Computed values

At the a mean-field microkinetic model on optB88-vdW//rev-vdW-DF2 (worse than guessing on published processes) level, the MoCp2H2/N2H4 thermal ALD process for Mo on Mo(110) (doses: 10 Pa for 2 s then 100 Pa for 10 s, with 5 s purges) (remark: this model missed its lab check; the model has no sink for the precursor's carbon, so any that stays limits growth; saturation is unsure, as dense layers rebuild the surface; no growth of Mo, with solid C favoured; that may be false, as this functional puts deposition too far uphill) shows a net Mo growth per cycle at 200 °C of 0.00 atoms/nm² and a net Mo growth per cycle at 300 °C of 0.00 atoms/nm².
At the a mean-field microkinetic model on RPBE//rev-vdW-DF2 (worse than guessing on published processes) level, thermal atomic layer deposition of MoSi2 from MoOCl4 followed by Si3H8 on the Si-terminated (112) surface of tetragonal MoSi2 (doses: 10 Pa for 2 s then 100 Pa for 10 s, with 5 s purges) (remark: this model missed its lab check; some by-products' volatility is assumed; saturation is unsure, as dense layers rebuild the surface; no growth of MoSi2, with solid SiO2 favoured; that may be false, as this functional puts deposition too far uphill) shows a net Mo growth per cycle at 100 °C of -0.0096 atoms/nm² and a net Si growth per cycle at 100 °C of -0.019 atoms/nm².
According to a mean-field microkinetic model on rev-vdW-DF2 (worse than guessing on published processes), thermal-mode ALD of Mo3Si, step 1 MoCl5, step 2 Si2H6, on the Si-terminated Mo3Si(110) growth surface (doses: 10 Pa for 2 s then 100 Pa for 10 s, with 5 s purges) (remark: this model missed its lab check; some by-products' volatility is assumed; by-products leave only because the model's crowding weakens their binding; self-limited growth, off the film's composition; the amount may depend on the film's assumed reach) has a net Mo growth per cycle at 300 °C of 2.4 atoms/nm² and a net Si growth per cycle at 300 °C of 4.7 atoms/nm².